At the r²SCAN+rVV10 level, tetragonal titanium(II) hydride (12 GPa) shows a density of states within about 0.2 eV of the Fermi level of 0.259 states/eV per atom and a mean Fermi velocity of 3.193 10⁵ m/s.
At the PW91 level, diamond-cubic germanium (Fd-3m, cubic) (under biaxial strain of +0.75% in the (001) plane) (remark: doubtful) shows a density of states within about 0.2 eV of the Fermi level of 0.031 states/eV per atom.
According to WC, ZrVC2 (P4/mmm) has a density of states within about 0.2 eV of the Fermi level of 0.468 states/eV per atom and a mean Fermi velocity of 4.079 10⁵ m/s.
At the DFT-r2SCAN level, L12 scandium trialuminide (Pm-3m, cubic) shows a density of states within about 0.2 eV of the Fermi level of 0.286 states/eV per atom.
According to DFT-PBE, Pt3Ir (P-6m2) (on the lattice of Ru3Ir) has a density of states within about 0.2 eV of the Fermi level of 1.506 states/eV per atom and a mean Fermi velocity of 3.371 10⁵ m/s.
At the optB88-vdW level, CuRu3Al2 (P-3m1, trigonal) (keeping the NbRu3Al2 lattice) shows a density of states within about 0.2 eV of the Fermi level of 1.259 states/eV per atom.
At the WC level, TiMoN2 (P-6m2) (on the lattice of HfMoN2) shows a density of states within about 0.2 eV of the Fermi level of 0.678 states/eV per atom and a mean Fermi velocity of 2.375 10⁵ m/s.
According to DFT-PBEsol, rock-salt ScS (Fm-3m) (+2.4% uniaxial strain along [001]) has a density of states within about 0.2 eV of the Fermi level of 0.521 states/eV per atom, a mean Fermi velocity of 7.242 10⁵ m/s, a Drude plasma energy (mean over directions) of 6.713 eV, a Drude plasma energy (in the basal plane) of 6.798 eV, a Drude plasma energy (along c) of 6.541 eV and a resistivity times mean free path, ρλ (mean over directions) of 8.519 10⁻¹⁶ Ω m².